With r²SCAN, we obtain for A15 Mo3Pt (space group Pm-3n) a compression modulus of 282 GPa.
With r2SCAN+U, we obtain for CsMn2FeO6 (space group C2/m) a compression modulus of 63 GPa.
Calculations on Ta6Nb4O7 (space group P4/mmm) with r²SCAN yield a compression modulus of 252 GPa.
With r²SCAN, we obtain for Cr3MnB8 (space group Pm) a compression modulus of 265 GPa.
With r²SCAN, we obtain for Ba16Ga8TaNb7O48 (space group P3m1) a compression modulus of 153 GPa.
With r²SCAN, we obtain for YAuO2 (space group P2/c) a compression modulus of 127 GPa.
Calculations on HfTiTa2Al3 (space group P-6m2) with r²SCAN yield a compression modulus of 150 GPa.
With r2SCAN+rVV10, we obtain for ordered K2AgIn0.25Al0.75As2 (space group Pccm) a compression modulus of 34 GPa.
With r2SCAN+D4, we obtain for Ti2Zn2N (space group P-3m1) a compression modulus of 139 GPa.
Calculations on Hf7C5Cl4 (space group P-3m1) with r²SCAN yield a compression modulus of 59 GPa.
With r²SCAN, we obtain for BaRu3O6 (space group Cmcm) a compression modulus of 100 GPa.
With r2SCAN+U, we obtain for MnFe2TiO6 (space group R3) a compression modulus of 194 GPa.
Calculations on ZrNiGe (space group Pnma) with r²SCAN yield a compression modulus of 163 GPa.
With r²SCAN, we obtain for C14 Cu2Cd a compression modulus of 118 GPa.
Calculations on La2RuCN2 (space group Immm) with r2SCAN+rVV10 yield a compression modulus of 155 GPa.
Calculations on Ti5C4O (space group I4/m) with r²SCAN yield a compression modulus of 256 GPa.